DFT results

crystal	symmetry	method	electron-phonon coupling parameter λ$_{el}$-ph
AlTc$_{2}$Si$_{2}$	I4/mmm	linear response in PBEsol	0.71
L12 TiAl3	Pm-3m	linear response in r2SCAN	0.33
ZrMo3Tc4	Im-3m	linear response in PBEsol	0.91
CuLuSb$_{2}$	P4/nmm	linear response in PBEsol	0.39